Calculated properties

We ran HSE06 on BaPbHgF₆ [Imm2] and found that its computed electronic band gap is 4.34 eV.
When AgSbP₂Se₆ [P-31c] (start: r²SCAN) is calculated with GW (G0W0@r2SCAN), the computed electronic band gap is 1.81 eV.
When Li5CuS3 [Imm2] is calculated with HSE06, the computed electronic band gap is 3.50 eV.
When Sr₂MnTiO₆ [Fm-3m] is calculated with PBE, the computed electronic band gap is 1.05 eV.